Computed values

Task: estimate the PBEsol result for O diffusion along the Σ9 (221)[1-10] symmetric tilt grain boundary in fcc Ag (remark: the same calculation in r2SCAN missed its lab check).
Answer: segregation energy from its most stable site in bulk Ag (negative if bound) -0.89 eV